First-principles data

Calculations on CaYSeS (P4mm) (4 + 4 superlattice) with HSE06 yield an average DOS within approximately ±0.4 eV of the Fermi level of 0.260 states/eV per atom.

Calculations on PdCuTe4 (P2/m) with r2SCAN yield an average DOS within approximately ±0.4 eV of the Fermi level of 0.501 states/eV per atom.

Calculations on Sb3TeS (P2/m) (1 + 1 superlattice) with WC yield an average DOS within approximately ±0.4 eV of the Fermi level of 0.445 states/eV per atom.

With r2SCAN, we obtain for MgNbFeCo (P4/mmm) (2 + 2 superlattice) an average DOS within approximately ±0.4 eV of the Fermi level of 0.462 states/eV per atom, a Voigt–Reuss–Hill shear modulus of 98.59 GPa, an aggregate Young's modulus Y (VRH) of 249.7 GPa, a ν_VRH of 0.266, a polycrystalline P-wave velocity of 6.555 km s⁻¹ and a transverse sound velocity v_t of the polycrystalline aggregate of 3.700 km s⁻¹.

Calculations on ordered Sr0.5Ca0.5NbO3 (P4/mmm) (2 + 2 superlattice) with vdW-DF-cx yield an average DOS within approximately ±0.4 eV of the Fermi level of 0.246 states/eV per atom.

With LDA, we obtain for Co1 Ge4 Ni6 Pd1 (P4mm) (1 + 1 superlattice) an average DOS within approximately ±0.4 eV of the Fermi level of 0.480 states/eV per atom.

Calculations on Ag1 Au1 (P4/mmm) (3 + 3 superlattice) with PBEsol+D3 yield an average DOS within approximately ±0.4 eV of the Fermi level of 0.284 states/eV per atom.

With LDA, we obtain for CoGe2 (I4/mcm) an average DOS within approximately ±0.4 eV of the Fermi level of 0.467 states/eV per atom.

Calculations on Ag1 Cu1 Hf1 Sn4 Zr1 (Pm) (2 + 2 superlattice) with MVS yield an average DOS within approximately ±0.4 eV of the Fermi level of 0.400 states/eV per atom.

Calculations on Au2 Ta3 W3 (R-3) (2 + 2 superlattice) with HISS yield an average DOS within approximately ±0.4 eV of the Fermi level of 0.584 states/eV per atom.

With HISS, we obtain for ordered Ba0.25Sr0.75InAs (I4mm) an average DOS within approximately ±0.4 eV of the Fermi level of 0.191 states/eV per atom.

With r²SCAN+SOC, we obtain for Ge2 Y1 (I41/amd) an average DOS within approximately ±0.4 eV of the Fermi level of 0.340 states/eV per atom.

Calculations on columbium carbide (P-6m2) with WC yield an average DOS within approximately ±0.4 eV of the Fermi level of 0.764 states/eV per atom.

With r2SCAN, we obtain for Au1 Sc1 (Pmma) an average DOS within approximately ±0.4 eV of the Fermi level of 0.696 states/eV per atom.

With HSE06, we obtain for In2 Rh1 (Fm-3m) an average DOS within approximately ±0.4 eV of the Fermi level of 0.415 states/eV per atom.

With LDA, we obtain for Ni3Bi (Pm-3m) an average DOS within approximately ±0.4 eV of the Fermi level of 0.784 states/eV per atom.

Calculations on Co1 Ge1 Si1 V1 (Pmm2) (1 + 1 superlattice) with GAM yield an average DOS within approximately ±0.4 eV of the Fermi level of 0.764 states/eV per atom.

With BEEF-vdW, we obtain for Ti6AgAu (Pm-3) (1 + 1 superlattice) an average DOS within approximately ±0.4 eV of the Fermi level of 1.286 states/eV per atom.

With rev-vdW-DF2, we obtain for Pb1 S1 Se1 (P4/mbm) (1 + 1 superlattice) an average DOS within approximately ±0.4 eV of the Fermi level of 0.078 states/eV per atom.

With LDA+SOC, we obtain for Fe1 Pt2 W1 (P4/mmm) an average DOS within approximately ±0.4 eV of the Fermi level of 0.763 states/eV per atom, a maximum atom-resolved spin moment of 2.759 Bohr magnetons and a highest atom-resolved orbital moment m_L in absolute value of 0.073 Bohr magnetons.

Calculations on Al1 Pd1 Y2 (Amm2) with r2SCAN yield an average DOS within approximately ±0.4 eV of the Fermi level of 0.858 states/eV per atom.

With LDA, we obtain for Bi1 Ni1 Sb1 Sn1 (Pm) (1 + 1 superlattice) an average DOS within approximately ±0.4 eV of the Fermi level of 0.614 states/eV per atom.

Calculations on Mg2 Sn2 Sr1 (I4/mmm) with PBEsol yield an average DOS within approximately ±0.4 eV of the Fermi level of 0.381 states/eV per atom.

Calculations on Hf3Zr3Ge2N (P31m) (1 + 1 superlattice) with LDA yield an average DOS within approximately ±0.4 eV of the Fermi level of 0.825 states/eV per atom.

Calculations on Se1 Sn1 Te1 (P3m1) (3 + 3 superlattice) with rev-vdW-DF2 yield an average DOS within approximately ±0.4 eV of the Fermi level of 0.473 states/eV per atom.

With HSE06, we obtain for Cr1 Mo1 P2 (P-3m1) (3 + 3 superlattice) an average DOS within approximately ±0.4 eV of the Fermi level of 0.334 states/eV per atom.

With rMGGAC, we obtain for Ba1 Ge2 In1 Pt1 (I4mm) an average DOS within approximately ±0.4 eV of the Fermi level of 0.328 states/eV per atom.

Calculations on Mg2YSiGe (Cmme) (2 + 2 superlattice) with HLE17 yield an average DOS within approximately ±0.4 eV of the Fermi level of 0.440 states/eV per atom.

With OFR2, we obtain for Cu3Ag3Al2 (Pmm2) (1 + 1 superlattice) an average DOS within approximately ±0.4 eV of the Fermi level of 0.313 states/eV per atom.

With HISS, we obtain for ordered YSn0.5Ge0.5 (C2/m) (2 + 2 superlattice) an average DOS within approximately ±0.4 eV of the Fermi level of 0.399 states/eV per atom.

Calculations on Nb2Ru4TiAl (P4/mmm) (1 + 1 superlattice) with r2SCAN (remark: doubtful: the average over energy may be far from the value at the Fermi level itself, and can even change the other way) yield an average DOS within approximately ±0.4 eV of the Fermi level of 0.646 states/eV per atom.

With PBEsol, we obtain for C6 Mo1 Si3 V1 W1 (P3m1) (2 + 2 superlattice) an average DOS within approximately ±0.4 eV of the Fermi level of 0.429 states/eV per atom.